{"formula": "monoclinic KO3Cl", "sg": "P21/m", "case": "Te substituting for Cl, 1 in 8", "xc": "DFT-LDA", "net μ_spin per cell [μB]": 1.001, "maximum atom-resolved spin moment [μB]": 0.203}
{"formula": "NbZrCN", "sg": "R3m, no. 160", "case": "neutral missing Nb atom, 28-atom simulation cell, with respect to the elemental phases", "xc": "DFT-LDA", "E_form [eV]": 4.27}